Si(100)-(2×1), with one F on each dimer atom, etch step (*Si)2(*SiF)SiF + HF(g) → (*Si)(*SiF)SiF2 + *SiH (HF breaking the Si-Si back bond; biaxially strained by +2%), 1.23 nm² cell / RPBE//r2SCAN+rVV10 (remark: not checked against measurements) / adsorption energy E_ads before reaction (negative = exothermic) -0.04 eV / E_rxn (product minus isolated reactants) -0.33 eV
(101)-oriented SiO2 in the alpha-cristobalite phase with 4.9 surface F atoms per nm², etch step (*O)2SiF2 + CHF3(g) → (*O)SiF3 + *OCHF2 (CHF3 breaking the Si-O back bond; once the site has reacted with 1 HF), A_cell = 1.63 nm² / HSE06-D3(BJ)//r2SCAN+rVV10 (remark: not checked against measurements) / adsorption energy E_ads before reaction (negative = exothermic) -0.18 eV / E_rxn (product minus isolated reactants) 0.25 eV / relative energy of the product at the best site found (separated reactants as zero) 0.00 eV
β-Si3N4(0001) slab covered with 6.0 Cl/nm² and 6.0 NH/nm², etch step (*N)2(*NH)SiCl + HF(g) → (*N)2(*NH)SiF + HCl(g) (HF replacing Cl), A_cell = 1.50 nm² / rev-vdW-DF2//r2SCAN+rVV10 (remark: not checked against measurements) / adsorption energy E_ads before reaction (negative = exothermic) -0.17 eV / energy of reaction for infinitely separated reactants and products -0.54 eV / reaction energy from separated reactants to adsorbed products -0.74 eV / desorption energy of the gas-phase product 0.20 eV
Si0.5Ge0.5(100) 2×1 with a single H bonded to each dimer atom, etch step (*Ge)2(*SiH)GeH + HCl(g) → (*Ge)(*SiH)GeHCl + *GeH (HCl breaking the Ge-Ge back bond), 1.22 nm² slab cell / rev-vdW-DF2//r2SCAN+rVV10 (remark: not checked against measurements; one random arrangement of the alloy) / E_ads before reaction (negative = bound) -0.19 eV / energy change from the separated reactants to the product 0.09 eV
GaN(0001) surface with spectator H adatoms away from the reaction site, reaction NH3(g) + Cl* → NH2* + HCl(g) (exchange with a surface group; the molecule's H atom bonds to the surface group's Cl atom, and the rest of the molecule stays on the surface) at a surface Ga atom, θ(H) = 3/4, H adsorbed on a neighbouring Ga atom, in-plane cell area 1.05 nm² / ωB97M-V//r2SCAN+rVV10 (remark: not checked against measurements) / E_ads before reaction (negative = bound) -2.17 eV / E_rxn (separated products vs. separated reactants) 0.74 eV
amorphous HfO2 with 6.7 F per nm², etch step *HfF4 + HCl(g) → *HfF4-Cl + H (on 1 O) (HCl splitting its H-Cl bond), at a site where one Hf atom starts bonded to O at 1.96, O at 2.03, O at 2.03, F at 2.16, F at 2.18, F at 2.25, F at 2.43 Å, 1.19 nm² cell / rev-vdW-DF2//r2SCAN+rVV10 (remark: not checked against measurements; one patch of a glass that a learned potential made; one site of one small amorphous model; the surface is metastable, as it has a lower form) / E_ads before reaction (negative = bound) -0.58 eV
H-terminated 4H-SiC(0001) (one H per surface Si atom), etch step (*C)3SiH + NF2(g) → (*C)3Si• + NHF2(g) (NF2• taking H), A_cell = 0.98 nm² / HSE06-D3(BJ)//r2SCAN+rVV10 with a ωB97M-V cluster correction (remark: not checked against measurements; on the hexagonally stacked one of this polytype's two terraces) / adsorption energy E_ads before reaction (negative = exothermic) -0.10 eV / energy of reaction for infinitely separated reactants and products 0.75 eV / reaction energy from separated reactants to adsorbed products 0.58 eV / desorption energy of the gas-phase product 0.17 eV
p(2×2) asymmetric-dimer reconstruction of bare Ge(100), etch step CCl4(g) → CCl3 (on 1 Ge) + Cl (on 1 Ge) (CCl4 breaking its C-Cl bond), 1.28 nm² slab cell / rev-vdW-DF2//r2SCAN+rVV10 (remark: not checked against measurements) / E_ads before reaction (negative = bound) -0.41 eV / energy change from the separated reactants to the product -2.52 eV